Calculated properties

According to DFT (r2SCAN), MgHg₂ (space group I4/mmm) has a net magnetic moment μ of 0.00 Bohr magnetons per atom.